LC-ωPBE-D3(BJ)/SMD//B3LYP-D4 run on aqueous cleavage of the Si-O bond of Si((CH2)3NH2)(OH)2-OSiH3 (a cluster model of a low-k film or a silane's monolayer) by acid hydrolysis with H3O⁺, microsolvated by 3 extra waters, 1 mol/L etchant, associative route (remark: this method missed its lab check; the change with temperature is unreliable) finished: log10 of the Eyring rate constant per bond (s⁻¹) at 80 °C and 1 M etchant = -0.6, log10 of the Eyring rate constant per bond (s⁻¹) at 160 °C and 1 M etchant = 1.7
r2SCAN molecular dynamics run on rearranged form of bare monoclinic HfO2(001), then modified (O replaced by S: 11.4 per nm²), recoil ejection of Hf from the surface, kick along the outward normal to the Hf atom, which has 2 Hf-O and 5 Hf-S bonds to the surface and lies 1.36 Å below the highest atom, 1.06 nm² cell at 0 K (remark: not checked against measurements; it probably has to squeeze past another atom; from the kinematics of one elastic head-on hit from behind, so not a sputtering threshold) finished: He ion energy at which the maximum energy transfer equals the threshold recoil energy = 240 eV, Ne ion energy at which the maximum energy transfer equals the threshold recoil energy = 56.5 eV, Ar ion energy at which the maximum energy transfer equals the threshold recoil energy = 34.5 eV, Kr ion energy at which the maximum energy transfer equals the threshold recoil energy = 23.7 eV, Xe ion energy at which the maximum energy transfer equals the threshold recoil energy = 21.1 eV, electron energy at which the maximum energy transfer T_max equals the threshold recoil energy = 895 keV
a collision-limit estimate on ωB97M(2)//PBE0-D3(BJ) run on gas-phase reaction LaCp3 → LaCp2 + Cp (remark: not checked against measurements) finished: log10(k∞,max/s⁻¹) at 200 °C = -25.6, log10(k∞,max/s⁻¹) at 300 °C = -17.4, log10(k∞,max/s⁻¹) at 400 °C = -11.6
optB88-vdW//rev-vdW-DF2 run on bond-breaking step MoCl4* → MoCl3* + chlorine adatom on molybdenum (110) with a preadsorbed C2H5 density of 3.6 nm⁻², in-plane cell area 1.12 nm² (remark: the same calculation in rev-vdW-DF2 missed its lab check on clean surfaces' barriers; it may split as it lands; further bonds break past the saddle) finished: activation barrier relative to the adsorbed reactant = 0.11 eV